Calculated properties

| Crystal | Symmetry | Case | Functional | Computed E_gap [eV] | observed |
|---|---|---|---|---|---|
| rhombohedral Cs₂TeN₂ | R3̄m | - | DD-r²SCANH | 2.77 | - |
| rhombohedral HfS₂ (hafnium disulphide) | R3̄m | - | N12-SX | 1.84 | HfS2 (P-3m1): band gap = 1.9 eV |
| rhombohedral NbY₆O₁₂ | R3̄ | - | revTPSS | 0.00 | - |
| rhombohedral Ga₂BaB₂O₇ | R32 | in the SrGa₂B₂O₇ lattice | r²SCAN+D4 | 4.80 | - |
| tetragonal InNaTe₂ | I4̄2d | - | r²SCAN+D3(BJ) | 1.77 | - |
| tetragonal AlMnV | I4mm | - | TM | 0.00 | - |
| tetragonal Al₂CO (aluminium monoxycarbide) | P4̄m2 | biaxially strained by -1% in the (001) plane | DFT-r2SCAN | 1.24 | - |
| trigonal ordered In₀.₅Al₀.₅N | P3m1 | biaxially strained by +0.5% in the (112̄0) plane | evGW0@r²SCAN | 2.07 | In0.5Al0.5N (alloy, wurtzite, P63mc): optical gap = 2.56 eV (film, sputtered on sapphire, degenerate n-type 10^20-10^21 cm-3, Burstein-Moss shifted) |
| orthorhombic ordered Ta₃Te₁.₅S₀.₅ | Amm2 | uniaxial [010] strain of -2% | MGGAC | 0.00 | - |
| trigonal Al₆P₂AsSb₃ | P3m1 | biaxially strained by +3% in the (112̄0) plane | DFT-HSE06 | 0.70 | - |
| KNbO3 | P4mm | -1.5% uniaxial strain along [001] | LMBJ | 2.51 | - |
| rhombohedral GeSbSe₃ | R3̄ | uniaxial [11̄00] strain of +0.5% | r²SCAN+D3(BJ) | 0.35 | - |
| monoclinic Al₃InSc₂Sb₆ | Pm | - | DFT-r2SCAN | 0.00 | - |
| tetragonal Cu₆PdRh | P4/mmm | - | DFT-PBEsol | 0.00 | - |
| rhombohedral AlAu₃In₃As₇ | R3m | in the In₃Ga₃AlAs₇ lattice | DFT-PBEsol | 0.00 | - |
| Zr2PdSb3 | P-4m2 | - | HISS | 0.00 | - |